DFT results

- CsBi2F7, (100) film, about 7 Å thick (on the ordered crystal's own axes), with Cl for the outermost F: HSEsol ionization potential (IP) 8.05 eV
- Sr2Cu2ZnO2Se2(100) surface (space group No. 139), 8.1 Å film: r2SCAN+D3(BJ)-ATM ionization potential (IP) 3.88 eV